Simulation summary

| formula | space group | system | functional | remark | result |
|---|---|---|---|---|---|
| the reaction TaBr* + H* → Ta* + HBr* on Al-terminated Al3Ta(110) | - | - | r2SCAN+rVV10//rev-vdW-DF2 | this method puts whole depositions too far uphill | reaction energy at infinite separation of the adsorbed species 2.40 eV |
| amorphous InGaZnO₄ cooled from the melt at 270 K/ps | - | O atom (bonded to 1 In and 2 Zn at 1.89 to 2.07 Å), quenched sample no. 7, free of defects | HSE06 on r2SCAN geometries | such values missed their lab check; a learned potential made the glass | C_Q (e²qQ/h) of ¹⁷O 3.98 MHz |
| cubic carbon | Fd3̄m | H at a substitutional site | DFT-HSE06 | this method missed its lab check on levels | emission FWHM at 300 K for electron capture in charge state 0 0.28 eV |
| 5-atom titanium cluster on an unsupported MoS₂ monolayer with one out of 16 upper-layer S atoms missing | - | no reaction with the surface | r2SCAN+rVV10 | this method missed its lab check; rests on an intact structure that is metastable against reacting with the surface; the flat form isn't level | energy of the heaped or upright form less the flat-lying form 0.58 eV |
| V_O in a-In-Ga-Zn-O (In:Ga:Zn = 2:1:2) | - | sample #1 (161 atoms), Fermi level at the CBM, relative to ½O₂ | DFT-HSE06 | a learned potential made the glass; not checked against measurements; corrected for the glass's own relaxation | formation plus migration energy for long-range diffusion, from the lowest-energy site, charge state +2 2.89 eV |
| isolated neutral Zr–Zr diatomic system | - | different orbitals for different spins, lowest state found | scalar-relativistic ωB97M-V | the basis may hold a barely bound electron too tightly; unlike r2SCAN's | net number of unpaired spins at a separation of 0.35 Å 2 |
| Q³ α-cristobalite SiO₂(101) surface (4.9 SiOH nm⁻²) | - | band of the C-H stretch of CH bonded to two C and Ru (5 modes per cell) at the reacting site after the step O-H* + RuCp2 → O-Ru(C5H5)* + CpH, supercell cross-section 1.6 nm² | DFT-PBEsol | such values missed their lab check in r2SCAN+rVV10; the product may have lower forms | intensity-weighted ⟨ν̃_harm⟩ 3128 cm-1 |
| monoclinic hafnium dioxide | P2₁/c | defect pair of a missing O atom and H in an interstitial position, charge +1, at a 3-fold site of O, C1 symmetry, local vibrational mode: the 2nd highest of 2 | DFT-r2SCAN | the H fills the vacancy | mode kinetic energy fraction on the defect H 0.96 |